Formula, Space group, Functional, Formation energy per atom [eV/atom]
BaTh3Ag2Ge4, "R-3m, rhombohedral", DFT (r2SCAN), -0.69
AlSbO4, "P-421m, tetragonal", DFT (r2SCAN), -2.31
MgNb4Sn2Si, "I4/mcm, tetragonal", DFT (r2SCAN), -0.33
KCuZrTe3, "Cmcm, orthorhombic", r²SCAN+rVV10, -0.95
LaMgGeSb, "P4/nmm, tetragonal", r²SCAN+rVV10, -0.79
TmNi4Au, F-43m, DFT (r2SCAN), -0.39
Li3AlTe3, C2221, r²SCAN+rVV10, -0.93
Mg2SiS4, "Fd-3m, cubic", r²SCAN+rVV10, -1.21